We ran r2SCAN+rVV10 on a bilayer of ZrSSe (Se-Zr-S from the bottom) on HfSe2 in AbC CbA stacking (sites lettered from the bottom, anions in capitals, strained to a common lattice) (remark: not checked against measurements) and found that its energy difference relative to the AbC AcB stacking configuration is 68.42 meV per unit cell, its interlayer distance between facing atomic planes is 3.724 Å and its electrostatic potential offset between vacuum plateaus (top minus bottom) is 49.4 mV.
When GB diffusion of Ir in the Σ5 (210)[001] symmetric tilt GB of fcc Rh is calculated with r²SCAN (remark: this method missed its lab check), the relative energy of substitutional Ir, referenced to the most stable Ir state there is 0.00 eV, the energy of the Ir–vacancy complex on Rh sites above the most stable Ir configuration there is 1.17 eV and the ΔE of the Ir interstitial or interstitialcy vs. the most stable Ir configuration there is 1.20 eV.
We ran HSE06 on antisite P on the In sublattice in ZB indium phosphide (total spin moment of 0 μB in the +2 charge state and 1 μB in the +1 charge state) (remark: such energies were too low in their lab check) and found that its vertical PL energy, conduction band electron captured by the defect at q = +2 is 0.09 eV, its vertical optical transition energy for electron ionization at q = +1 is 0.90 eV, its photon energy of vertical emission on hole capture at charge +1, if radiative is 0.45 eV and its Franck-Condon photoionization energy for hole release from charge +2 is 1.26 eV.
When the reaction SiH2I2* → SiHI2* + H* on Ni/Si-terminated NiSi(111) precovered with 8.6 CO per nm² (1.16 nm² cell) is calculated with harmonic transition-state theory on rev-vdW-DF2 (remark: this method missed its lab check on clean surfaces' barriers; the surface itself rearranges; it may split as it lands; the layer rearranges into a higher form than its reference, and a lower one may exist; the barrier may be too low, as DFT didn't follow the whole path), the log10(k1/s⁻¹), forward step, T = 200 °C is -7.2, the log10(k1/s⁻¹), forward step, T = 300 °C is -3.7 and the log10(k1/s⁻¹), forward step, T = 400 °C is -1.3.
When the gas-phase formation of TiH2Br2 and SiH3Br from TiHBr3 and SiH4 via ligand exchange is calculated with PBE0-D3(BJ)//ωB97X-D3(BJ) (remark: not checked against measurements; the saddle lies below the separated products), the activation enthalpy at 298 K relative to the separated reactants on the singlet surface is 78.0 kJ/mol.
When the reaction Cu(P(CH3)3)(Cp)* → Cu(cyclo[CCHCHCHCH])(P(CH3)3)* + H* on Al/Cu-terminated θ-CuAl2(101) is calculated with rev-vdW-DF2 (remark: this method missed its lab check; a bond is so stretched that an adsorbate may be little more than its pieces), the reaction barrier measured from the adsorbed reactant is 1.16 eV.
We ran optB88-vdW//rev-vdW-DF2 on the reaction Al(CH3)2Cl2* + ZrCl3* → Zr(CH3)Cl3* + Al(CH3)Cl2* on D0₂₃-structured ZrAl3(110) with Al termination (remark: the same calculation in rev-vdW-DF2 missed its lab check; the saddle is only one stage's, and another may be higher; DFT didn't follow the whole path) and found that its energy barrier measured from the isolated adsorbed reactants is 0.66 eV.
When La-site Co in A-type lanthanum oxide (total spin moment of 6 μB in the +2 charge state and 5 μB in the +1 charge state) is calculated with DD-r2SCAN (remark: the same atoms are lower as another defect; the spin is unsure; such values missed their lab check), the emission bandwidth at 0 K for electron capture by a center of charge +2 is 0.47 eV.
We ran G0W0@ωB97X-D3(BJ)//ωB97X-D3(BJ) on gaseous Hf(iPr)(OMe)3 (name: isopropyltrimethoxohafnium) (remark: not checked against measurements) and found that its binding energy of occupied level 7, counted from the highest, with levels of like energy grouped is 13.2 eV, its binding energy of occupied level 8, counted from the highest, with levels of like energy grouped is 13.6 eV, its binding energy of occupied level 9, counted from the highest, with levels of like energy grouped is 14.4 eV, its binding energy of occupied level 10, counted from the highest, with levels of like energy grouped is 14.8 eV, its binding energy of occupied level 11, counted from the highest, with levels of like energy grouped is 15.1 eV and its binding energy of occupied level 12, counted from the highest, with levels of like energy grouped is 15.3 eV.
We ran RPBE at r2SCAN's lattice on S on Si's site next to Te on Si's site in diamond cubic Si in Fd-3m (charge 0, C3v symmetry) and found that its S–Si separation averaged over 3 neighbours of the defect's sulfur atom (64-site supercell, single-k-point sampling) is 2.324 Å.
When a Ga vacancy near the interface of pseudomorphic Al0.25Ga0.75N on GaN(0001) (3.6 Å into the GaN from interface 1, the Ga face, (0001), of GaN against Al0.25Ga0.75N, at a site bonded to 4 N, Fermi level at the VBM of GaN, against α-Ga) is calculated with r²SCAN (remark: one site in one model; a broken-symmetry spin state; not checked against measurements), the E_f (q = +1) is 7.39 eV.
We ran r²SCAN on GB diffusion of N in the Σ5 (210)[001] symmetric tilt GB of fcc Au (remark: this method missed its lab check; may depend on the cell's width) and found that its sum of migration energy along [1-20] and any defect formation energy is 0.52 eV, its minimum activation energy over directions, referenced to bulk diffusion is -0.21 eV and its effective boundary activation energy with segregation, Qgb + E_seg, minus the bulk activation energy (lowest-Q direction) is -0.80 eV.
When an O atom (bonded to 1 In and 3 Zn; 3.32 Å from the defect) at an O vacancy with one H 4.8 Å away (charge -1; as H on metal; the missing O was bonded to 1 In and 2 Zn; the metals nearest to the vacant site are In at 1.4 Å, Zn at 2.0 Å, Zn at 2.5 Å, Zn at 3.1 Å and Zn at 3.3 Å) in amorphous indium gallium zinc oxide with an atomic ratio of In:Ga:Zn = 1:1:2 is calculated with HSE06 on r2SCAN geometries (remark: such values missed their lab check; a learned potential made the glass; metals trap two of the electrons, and in HSE06 such forms are almost never as stable as charge +1; the sign means little, as η is near 1), the NQCC C_Q for ¹⁷O is -2.52 MHz.
We ran rev-vdW-DF2 on the reaction AlH3(N(CH3)3)* → AlH3* + N(CH3)3* on Al-terminated Al3Ti(110) precovered with 3.6 N(CH3)2 per nm² (1.4 nm² cell) (remark: this method missed its lab check on clean surfaces' barriers; an adsorbed state may be short-lived; it may split as it lands; getting through the layer probably has a higher barrier; no saddle, as the path falls straight to the products; the top lies below the separated reactants or products) and found that its top of the proposed energy profile, referenced to the adsorbed reactant is -0.08 eV.
We ran PBEsol on Os on Nb's site at the 1/2⟨111⟩ screw dislocation in Nb in Im-3m (Burgers vector 1/2⟨111⟩, line along ⟨111⟩, one defect per 8.5 Å of line) (remark: the same calculation in r2SCAN missed its lab check in other metals; only the best place tried, as it's hardly bound or is repelled) and found that its defect–dislocation binding energy, positive for attraction is -0.07 eV.
When a Zn atom (bonded to 4 O; 3.79 Å from the defect) at an O vacancy holding one H (charge +1; as H on metal; the missing O was bonded to 1 In and 3 Zn; nearest metals Zn at 2.0 Å, Zn at 2.1 Å, In at 2.4 Å, Zn at 2.8 Å and Zn at 3.4 Å) in amorphous In-Zn mixed oxide with a molar In-to-Zn ratio of 1:3 is calculated with HSE06 on r2SCAN geometries (remark: such values missed their lab check; a learned potential made the glass), the zinc-67 quadrupolar coupling C_Q is 23.7 MHz.
When the gas-phase reaction Hf(N(CH3)2)3Cp + SiH(NH2)3 → HfH(N(CH3)2)3 + Si(NH2)3(cyclo[CHCHCHCHCH]) (second reactant: a molecular model of a hydride on nitride; surface modeled: silicon nitride) is calculated with PW6B95-D3(BJ)//ωB97X-D3(BJ) (remark: not checked against measurements; the saddle lies below the separated products; another of the model's groups binds in the highest saddle, which may lie too low), the activation enthalpy at 298 K relative to the separated reactants on the singlet surface is 117.8 kJ/mol.
When Te at the coincidence boundary between Cu (111) and Ru (0001) (most compressed Cu site substituted, 0.72 nm² of interface per solute atom, supercell of 13:12 surface unit cells, rotated 16.1°, strain on Ru -2.7% and -2.7%) is calculated with r²SCAN (remark: not checked against measurements; an idealized interface, with no sites tried inside the Ru), the segregation energy ΔE_seg from a bulk Cu substitutional site (negative if bound) is 0.10 eV.
When the etch step (*O)SiF3 + NF3(g) → *ONF2 + SiF4(g) (NF3 breaking the last Si-O back bond; once the site has reacted with 1 HF) on amorphous SiO2 with 4.1 F per nm² (at the Si that starts bonded to F at 1.56, F at 1.57, F at 1.57 and O at 1.61 Å, whose 1.61 Å bond breaks, 1.45 nm² cell) is calculated with HSE06-D3(BJ)//r2SCAN+rVV10 (remark: not checked against measurements; one patch of a glass that a learned potential made; one site of one small amorphous model; the surface is metastable, as it has a lower form), the ΔE_ads prior to reaction (< 0 when bound) is -0.12 eV, the reaction energy from separated reactants to separated products is -0.09 eV, the E(separated products) − E(separated reactants) at the best site found is -0.29 eV and the E(adsorbed products) − E(separated reactants) is -0.38 eV.
We ran LAK ΔSCF on r2SCAN geometries on an O atom (neighbours Zn at 1.97 Å (which has 4 O), In at 2.07 Å (5 O), Zn at 2.10 Å (5 O), Zn at 2.41 Å (4 O); 2.37 Å from the defect) at an O vacancy (charge +2; the missing O was bonded to 2 In and 2 Zn; nearest metals Zn at 2.3 Å, Zn at 2.3 Å, In at 2.7 Å, In at 3.0 Å and Zn at 3.0 Å) in amorphous In-Zn mixed oxide with a molar In-to-Zn ratio of 1:2 (remark: not checked against measurements; a learned potential made the glass; without the cell's charged background, about 0.2 eV higher per unit of positive charge) and found that its O 1s chemical shift in binding energy, referenced to the average of all O sites in the defect-free film is 0.25 eV.
We ran r2SCAN+rVV10//rev-vdW-DF2 on the reaction CH3CH2OH* → CH3CHOH* + H* on Mo(110) precovered with 2.3 acac per nm² (1.75 nm² cell, acac: acetylacetonate) (remark: the same calculation in rev-vdW-DF2 missed its lab check on clean surfaces' barriers; the layer has a lower arrangement that the search missed) and found that its reaction barrier measured from the adsorbed reactant is 1.07 eV and its Ea,rev (from separately adsorbed products) is 1.36 eV.
When an O atom (bonded to 2 Ga and 1 Zn; 3.52 Å from the defect) at interstitial H (charge +1; as a hydroxyl; nearest metals Ga at 2.3 Å, Ga at 2.4 Å, In at 2.8 Å, Ga at 2.9 Å and In at 3.0 Å) in amorphous In-Ga-Zn oxide (In:Ga:Zn = 1:2:1) is calculated with HSE06 on r2SCAN geometries (remark: such values missed their lab check; a learned potential made the glass; includes a lasting rearrangement of the glass), the NQCC C_Q for ¹⁷O is 5.89 MHz.
We ran LAK on r2SCAN geometries on an O atom (bonded to 2 In and 1 Ga; 3.48 Å from the defect) at an O vacancy (charge 0; the missing O was bonded to 1 In and 2 Ga; nearest metals Ga at 1.5 Å, In at 1.6 Å, Ga at 2.6 Å, Ga at 3.3 Å and In at 3.4 Å) in amorphous In-Ga mixed oxide with a molar In-to-Ga ratio of 1:1 (remark: such values missed their lab check; a learned potential made the glass) and found that its NQCC C_Q for ¹⁷O is 5.98 MHz.
We ran r²SCAN on an O atom (bonded to 1 In, 1 Ga and 1 Zn; 3.73 Å from the defect) at an O vacancy with one H 2.9 Å away (charge -1; as H on metal; the missing O was bonded to 1 Ga and 2 Zn; the metals nearest to the vacant site are Ga at 1.5 Å, Zn at 1.7 Å, Zn at 1.8 Å, Zn at 2.7 Å and Ga at 3.3 Å) in amorphous In-Ga-Zn oxide (In:Ga:Zn = 1:3:6) (remark: not checked against measurements; a learned potential made the glass; metals trap two of the electrons, and in HSE06 such forms are almost never as stable as charge +1; without the cell's charged background, about 0.2 eV higher per unit of positive charge; with the core hole its sign may differ) and found that its initial-state O 1s binding energy relative to the average for oxygen in the defect-free film is -0.72 eV and its initial-state O 1s core-level shift (CLS) from the same atom's binding energy in the pristine structure is -0.29 eV.
When Ti on the Si site at the tetragonal MoSi2(110)/Si-terminated 3C-SiC(111) coincidence interface (Si-site substitutional solute 1.3 Å off the interface plane, 1 solute per 0.71 nm², 4:9 surface-cell ratio, 0.1° in-plane rotation, SiC under -2% and -2.3% strain) is calculated with r²SCAN (remark: not checked against measurements; an idealized interface, with no sites tried inside the SiC), the segregation energy E_seg (zero: solute substituting in bulk MoSi2, negative: bound) is -1.56 eV.
We ran LAK on r2SCAN geometries on an O atom (bonded to 2 Ga and 2 Zn; 3.05 Å from the defect) at interstitial H (charge -1; as a hydroxyl; nearest metals Ga at 2.3 Å, Zn at 2.4 Å, Ga at 2.5 Å, Ga at 2.5 Å and Zn at 2.7 Å) in amorphous Ga-Zn mixed oxide with a molar Ga-to-Zn ratio of 2:1 (remark: such values missed their lab check; a learned potential made the glass; metals trap two of the electrons; includes a lasting rearrangement of the glass) and found that its NQCC C_Q for ¹⁷O is 2.37 MHz.
When the gas-phase ligand exchange CoCl2 + Al(N(CH3)2)3 → Co(N(CH3)2)Cl + Al(N(CH3)2)2Cl is calculated with transition-state theory with Eckart tunneling on PW6B95-D3(BJ)//ωB97X-D3(BJ) (remark: not checked against measurements; in ωB97M-V at 300 °C it's limited by collisions, so only an upper bound; part of the path wasn't followed, so the barrier may be higher; overstated, as the saddle lies below the reactants; the pair may be trapped as a complex), the log₁₀ of the second-order rate constant (cm³ molecule⁻¹ s⁻¹) in the infinite-pressure limit at 100 °C is -9.6, the log₁₀ of the second-order rate constant (cm³ molecule⁻¹ s⁻¹) in the infinite-pressure limit at 200 °C is -9.5, the log₁₀ of the second-order rate constant (cm³ molecule⁻¹ s⁻¹) in the infinite-pressure limit at 300 °C is -9.5 and the log₁₀ of the second-order rate constant (cm³ molecule⁻¹ s⁻¹) in the infinite-pressure limit at 400 °C is -9.5.
When O-site N complexed with Hf-site W in HZO in Pc, monoclinic (polar orthorhombic phase, Hf and Zr in alternate (001) planes, charge 0, at a 3-fold site of O, C1 symmetry, local vibrational mode: the only one, mainly a stretch of W-N) is calculated with RPBE at r2SCAN's lattice (remark: its lab check passed, but had no case like this), the harmonic vibrational wavenumber is 944 cm^-1.
We ran RPBE//r2SCAN+rVV10 on initially bare 4H-SiC(11-20), after adsorbing 3.7 S per nm² (1.07 nm² cell) (remark: r2SCAN+rVV10 missed its lab check on level shifts) and found that its ΔE_vac vs. the unmodified surface (referenced to the potential deep in the slab) is -0.02 eV.
When an added Ir atom in trinickel silicide in Pm-3m, cubic (on a Ni site, having kicked out the Ni atom) is calculated with r²SCAN, the Bader charge on Ir is -0.86 e, the Ir site moment, m(Ir) is 0.06 Bohr magnetons, the trace of the relaxation volume tensor is 23.5 Å³, the nearest Ir–Si separation is 2.51 Å and the nearest Ir–Ni separation is 2.54 Å.
When diffusion of the interstitial O along the coincidence interface of NiAl(110) with O-terminated α-quartz SiO2(0001) (near-coincidence 15:8 cell, rotated through 30°, SiO2 layer under 2.9% and 0.8% in-plane strain) is calculated with PBEsol (remark: the same calculation in r2SCAN missed its lab check; an idealized interface; some host atoms leave their sites in the lowest form), the segregation energy of the defect from the NiAl lattice interior (negative = trapped at the boundary) is -2.94 eV.
When vanadium (V, which isn't a vacancy) on Al's site in alpha-AlF3 in R-3c is calculated with DD-RSH-CAM (remark: this method missed its lab check on levels), the ZPL (e⁻ capture at q = +1) is 10.06 eV, the E_rel (e⁻ capture at q = +1) is 1.92 eV, the mean phonon energy Eph for capture of an electron by the +1 charge state is 94 meV, the HR factor S, lower limit (e⁻ capture, charge state +1) is 20.5, the classical ΔEb for nonradiative electron capture at charge +1 is 8.64 eV and the Eem (radiative e⁻ capture, initial charge +1) is 8.14 eV.